compound; case; functional; remark; Gibbs free energy of the product complex relative to the separated reactants at 25 °C [kJ mol⁻¹]
Si-F cleavage by H3PO4(aq) in SiF3-F; associative pathway, 3 additional explicit waters, etchant concentration 1 mol/L; PBE0-D3(BJ)/SMD//B3LYP-D4; this method missed its lab check; 13.0
aqueous cleavage of the Hf-O bond of Hf(OH)3-OZr(OH)3 (a cluster model of doped or mixed HfO2) by F⁻; 3 additional explicit water molecules, 1 M etchant, pathway in which the metal first binds the incoming group; r2SCAN-D4/SMD//B3LYP-D4; "this method missed its lab check; includes the metal's uptake of water; the metal may hold too few waters; forms with a further bridge, which can be much lower, were left out"; -73.2